Relaxed structures from a DFT study of the reaction Cu(P(CH3)3)(acac)* → Cu(P(CH3)3)* + acac* on Al-terminated θ-CuAl2(001) precovered with 2.7 CH3CH(CH2)CH3 per nm²

They can include metastable forms and reference structures, such as a clean host or a free molecule. Learned potentials proposed many of the starting structures, and made any amorphous part.

A slab (Al80C20Cu30H45), relaxed in rev-vdW-DF2 with the first 60 atoms held:
175
Lattice="13.5152 0 0 0 13.5152 0 0 0 25" pbc="T T F"
Al 2.275 0.068 6
Al 5.474 0.428 6
Al 13.447 2.275 6
Al 3.131 2.635 6
Al 7.681 2.771 6
Al 10.88 3.131 6
Al 5.338 4.978 6
Al 8.537 5.338 6
Al 13.087 5.474 6
Al 2.771 5.834 6
Al 10.744 7.681 6
Al 0.428 8.041 6
Al 4.978 8.177 6
Al 8.177 8.537 6
Al 2.635 10.384 6
Al 5.834 10.744 6
Al 10.384 10.88 6
Al 0.068 11.24 6
Al 8.041 13.087 6
Al 11.24 13.447 6
Cu 0 0 7.218
Cu 9.461 1.352 7.218
Cu 5.406 2.703 7.218
Cu 1.352 4.055 7.218
Cu 10.812 5.406 7.218
Cu 6.758 6.758 7.218
Cu 2.703 8.109 7.218
Cu 12.164 9.461 7.218
Cu 8.109 10.812 7.218
Cu 4.055 12.164 7.218
Al 3.987 0.924 8.435
Al 7.186 1.284 8.435
Al 11.736 1.419 8.435
Al 1.419 1.779 8.435
Al 9.393 3.627 8.435
Al 12.591 3.987 8.435
Al 3.627 4.122 8.435
Al 6.826 4.482 8.435
Al 1.284 6.33 8.435
Al 4.482 6.69 8.435
Al 9.033 6.826 8.435
Al 12.232 7.186 8.435
Al 6.69 9.033 8.435
Al 9.889 9.393 8.435
Al 0.924 9.529 8.435
Al 4.122 9.889 8.435
Al 12.096 11.736 8.435
Al 1.779 12.096 8.435
Al 6.33 12.232 8.435
Al 9.529 12.591 8.435
Cu 0 0 9.653
Cu 9.461 1.352 9.653
Cu 5.406 2.703 9.653
Cu 1.352 4.055 9.653
Cu 10.812 5.406 9.653
Cu 6.758 6.758 9.653
Cu 2.703 8.109 9.653
Cu 12.164 9.461 9.653
Cu 8.109 10.812 9.653
Cu 4.055 12.164 9.653
Al 2.284 0.129 10.789
Al 5.472 0.414 10.799
Al 7.665 2.739 10.839
Al 10.941 3.086 10.777
Al 5.301 4.967 10.803
Al 8.521 5.281 10.774
Al 13.112 5.475 10.82
Al 2.785 5.796 10.811
Al 10.689 7.701 10.776
Al 0.422 8.018 10.795
Al 5.026 8.245 10.771
Al 2.596 10.413 10.8
Al 10.393 10.897 10.808
Al 8.021 13.05 10.829
Al 11.243 13.414 10.773
Al 0.009 2.229 10.933
Al 3.13 2.674 10.882
Al 8.124 8.565 10.878
Al 5.877 10.798 10.874
Al 0.013 11.266 10.908
Cu 9.412 1.315 12.112
Cu 5.389 2.698 12.135
Cu 10.825 5.395 12.106
Cu 6.754 6.764 12.112
Cu 2.728 8.114 12.1
Cu 12.173 9.475 12.116
Cu 4.092 12.163 12.131
Cu 1.37 4.019 12.184
Cu 8.086 10.801 12.203
Cu 13.509 13.491 12.19
Al 3.79 0.954 13.032
Al 7.068 1.009 12.984
Al 12.519 3.865 13.024
Al 6.886 4.457 13.048
Al 4.438 6.544 12.951
Al 9.063 6.833 13.01
Al 9.91 9.323 13.043
Al 0.986 9.565 13.043
Al 4.36 9.794 12.963
Al 9.773 12.524 13.008
Al 11.656 1.351 13.107
Al 9.38 3.607 13.07
Al 1.286 6.334 13.098
Al 12.295 7.18 13.055
Al 1.815 12.074 13.073
Al 3.587 3.876 13.485
Al 1.211 1.808 13.56
Al 6.982 8.85 13.562
Al 12.289 11.598 13.58
Al 6.247 11.959 13.568
H 6.171 2.954 15.367
H 6.499 6.422 15.449
H 9.79 10.674 15.376
C 0.747 2.072 15.513
C 3.63 4.176 15.489
H 9.029 6.718 15.527
H 12.824 9.964 15.478
C 12.611 11.052 15.512
H 8.307 13.389 15.487
H 13.435 2.804 15.554
H 4.122 5.157 15.637
C 6.928 8.55 15.565
C 5.966 11.908 15.569
H 4.894 11.659 15.696
H 2.136 13.193 15.729
H 13.182 0.218 15.805
H 5.883 0.543 15.788
H 2.569 4.345 15.754
H 5.959 9.014 15.824
H 0.039 11.524 15.833
H 1.613 2.577 15.972
H 7.7 9.177 16.048
H 6.53 11.071 16.012
H 3.968 2.136 16.15
C 6.966 7.133 16.165
H 10.58 9.354 16.291
C 10.293 10.42 16.328
C 6.296 13.192 16.343
C 0.388 0.847 16.364
C 4.276 3.16 16.445
C 5.803 3.234 16.368
C 8.394 6.658 16.432
H 11.204 12.358 16.524
C 7.808 13.389 16.473
H 6.146 4.26 16.578
C 11.522 11.296 16.57
C 1.635 0.011 16.658
H 8.418 5.614 16.783
H 8.057 0.824 16.971
H 6.281 2.564 17.098
H 9.543 10.537 17.126
H 8.249 12.569 17.064
H 2.369 0.613 17.221
H 8.874 7.293 17.195
H 5.093 7.329 17.277
H 1.406 12.63 17.255
H 12.3 1.838 17.468
C 6.15 7.083 17.464
C 13.223 1.273 17.672
H 4.551 13.089 17.656
C 5.645 13.174 17.732
C 3.811 3.396 17.888
H 6.191 6.088 17.936
H 2.716 3.321 17.973
C 12.064 11.022 17.98
H 12.355 9.963 18.074
H 4.103 4.404 18.225
H 6.542 7.816 18.188
H 12.954 11.631 18.195
H 12.961 0.406 18.298
H 5.879 0.572 18.304
H 0.378 1.925 18.258
H 6.01 12.311 18.312
H 4.257 2.663 18.58
H 11.307 11.236 18.752
